Calculated properties

[r2SCAN] triclinic Zr2Mo2Si (P-1): mean atomic volume = 18.1 Å³/atom
[r2SCAN] orthorhombic V5Ru2Pt3 (Cmmm): heat of formation = -0.47 eV/atom